Calculated properties

Ca2AgAl7 (space group P4mm) | SG4 | volume per atom 20.3 Å³/atom
Cd₂HgZnSe₄ (space group #8), biaxially strained by +1.6% in the (001) plane | r²SCAN | energy relative to the unstrained structure 2.701 meV/atom | mean biaxial stress (tension positive) 0.984 GPa
ZrPtZn (space group #189) | BLYP | mean density of states in a window of roughly ±0.4 eV centred on EF 0.655 states/eV per atom
Sr₂H₂O₂ClBr (space group #156) | SevenNet-0 (machine-learned potential) | volume per atom 20.1 Å³/atom